Computed values

formula & symmetry & expt. & method & remark & result \\
\hline
H3C–Si(O)(O)–O–Si–SH dimer configuration under an applied strain of +1% & - & - & VASP (PBE, initial state) & - & O 1s core-level shift -0.50 eV; Si 2p chemical shift for the left atom 1.29 eV; shift in 2p binding energy of the Si atom on the right 0.83 eV \\
YAsO3 & P2_1/c & - & G₀W₀@r2SCAN & - & computed electronic energy gap Eg in the G0W0 approximation 4.59 eV \\
CuAlGeSe4 & I-4 & CuAlGeSe4 (tetragonal): density 4.76 g/cm³ (calculated from lattice parameters, X-ray) & r2SCAN+rVV10 & - & D_calc 4.88 g/cc; signed distance to the hull of all other phases (positive above) -9 meV per atom; cohesive energy per atom 3.81 eV/atom \\
SiC with 3×10¹⁶ cm⁻³ P at +0.6% strain & - & - & effective-mass theory with HSE06 parameters and dopant level & - & binding energy (BE) 43.3 meV; rms radial extent 3.02 nm \\
BaPbTi2O6 & I4mm & - & DFT (r2SCAN) & - & D_calc 6.83 g/cc; signed distance to the hull of all other phases (positive above) 4 meV per atom; cohesive energy per atom 6.08 eV/atom \\
ZnTe, doped with 10^17.75 cm⁻³ Sb, grown at 1000 °C with anion share 0.2 & - & - & VASP (PBEsol with hybrid band edges) & in holes, at the solubility limit & log₁₀ of the upper limit on doping in cm⁻³ 18.14 \\
ordered NiSn0.25Ge0.75 & P2_1/m & - & DFT (r2SCAN) & - & magnetic moment 0.0 μB per atom \\
HfCo2Ge2 & I4/mmm & - & DFT (r2SCAN) & - & D_calc 10.36 g/cc; signed distance to the hull of all other phases (positive above) 109 meV per atom; cohesive energy per atom 5.04 eV/atom; N(EF) 0.47 per eV per atom \\
La3CuGeSe7(10-10) surface & P6_3 & - & DFT (r2SCAN) & - & specific surface energy 0.6 J/m2 \\
SnS with 10^20.2 sodium dopant atoms per cubic centimetre, synthesized at 550 °C with the anion share set to 1 & - & - & VASP (PBEsol with hybrid band edges) & - & log10 of the p-type carrier density in 1/cm³ 20.20; base-10 logarithm of the equilibrium solubility in cm⁻³ 20.32; supersaturation of the dopant -0.0547 eV \\
WSe2 with 10^16 niobium dopant atoms per cubic centimetre, synthesized at 1025 °C with the anion share set to 0.6 & - & - & VASP (PBEsol with hybrid band edges) & - & log10 of the p-type carrier density in 1/cm³ 15.92; acceptor depth 0.139 eV; base-10 logarithm of the equilibrium solubility in cm⁻³ 20.80; supersaturation of the dopant -1.87 eV \\
K3MgH5 & P4/mmm & - & DFT (r2SCAN) & - & computed band gap 4.0 eV \\
Ge grown at 750 °C and doped with Ga to 10^20.5 cm⁻³ & - & - & VASP (PBEsol with hybrid band edges) & in holes, at the solubility limit & log₁₀ of the upper limit on doping in cm⁻³ 20.54 \\
YbPt2Si2(103) surface & I4/mmm & - & DFT (r2SCAN) & - & work function Φ 4.2 eV \\
Si grown at 450 °C and doped with Ga to 10^16.2 cm⁻³ & - & - & VASP (PBEsol) & an upper limit & common logarithm of the compensating charge per cubic centimetre 12 \\
ThZr3Sb(001) surface & I4/mmm & - & r2SCAN+rVV10 & - & work function Φ 2.5 eV \\